{"formula": "Ca6SeTe5(010)", "sg": "C2/m", "case": "19.8 Å thin film", "xc": "r²SCAN", "E_vac − E_VBM [eV]": 4.60}
{"formula": "RhPtNi2", "sg": "I-4m2", "xc": "PBEsol", "ΔHf [eV/atom]": -0.02}
{"formula": "Ti2AlO5", "sg": "Cmcm", "xc": "SevenNet-0 (machine-learned potential)", "lowest zone-center optical phonon frequency (negative if imaginary) [1/cm]": 118.1}
{"formula": "Ga8Se3S5", "sg": "P1", "case": "neutral Ga vacancy (VGa) (site 3 of 8), 32-site supercell", "xc": "HSE06+D3(BJ)", "computed widest gap in the density of states around EF [eV]": 1.799, "computed HOMO-LUMO gap [eV]": 0.000}
{"formula": "CrMo2Au12", "sg": "I4/m", "xc": "PBEsol+DMFT", "computed Eg [eV]": 0.00}
{"formula": "Ba2TaO4", "sg": "I4/mmm", "xc": "PBEsol", "electronic DOS in a window of about ±0.4 eV centered on the Fermi energy [states/eV per atom]": 0.333}
{"formula": "ScNi2Sb", "sg": "Fm-3m", "xc": "WC", "electronic DOS in a window of about ±0.4 eV centered on the Fermi energy [states/eV per atom]": 0.483}
{"formula": "HfZrS2Se2", "sg": "P21/m", "case": "two-dimensional crystal, 2 layers thick", "xc": "MS1", "remark": "doubtful: the k-points may have missed a band edge, or a crossing of bands", "conduction band minimum below the vacuum level [eV]": 5.09}
{"formula": "Au2BrI", "sg": "P42cm", "case": "two-dimensional crystal, 4 layers thick", "xc": "r²SCAN+D3(BJ)", "directionally averaged hole effective mass (harmonic mean) [m0]": 0.421}
{"formula": "SrNi4P2(001)", "sg": "P42/mnm", "case": "5.2 Å thin film", "xc": "r²SCAN", "remark": "doubtful", "electronic DOS in a window of about ±0.2 eV centered on the Fermi energy [states/eV per atom]": 0.705}
{"formula": "ZrVSe4(100)", "sg": "P21", "case": "11.1 Å thin film", "xc": "optB88-vdW", "remark": "doubtful: it includes the strain energy of another functional's geometry", "surface energy per unit area [J/m2]": 0.05}
{"formula": "MoCr4Ir", "sg": "F-43m", "case": "Ir-site Co (CoIr), 1-in-4 replacement", "xc": "PBEsol", "electronic DOS in a window of about ±0.4 eV centered on the Fermi energy [states/eV per atom]": 1.043, "spin polarisation near the Fermi level [%]": -1.10}
{"formula": "Ta2Nb2As5P3", "sg": "Cm", "case": "neutral As-on-P antisite defect (AsP) (next to 3 As, 2 Nb and 1 Ta), 36-site supercell", "xc": "PBEsol", "computed HOMO-LUMO gap [eV]": 0.000}
{"formula": "Y5LuRu4Ni2", "sg": "I4/mmm", "xc": "PBEsol", "polycrystalline P-wave velocity [km/s]": 4.639, "speed of sound (shear waves, polycrystal) [km/s]": 2.442, "Debye characteristic temperature from elastic data [K]": 307.0}
{"formula": "Rb2Te5(110)", "sg": "C2/m", "case": "20.2 Å thin film", "xc": "PBEsol", "conduction band minimum below the vacuum level [eV]": 3.13}
{"formula": "YPd3Au4", "sg": "I4/mmm", "xc": "r²SCAN", "ΔHf [eV/atom]": -0.46}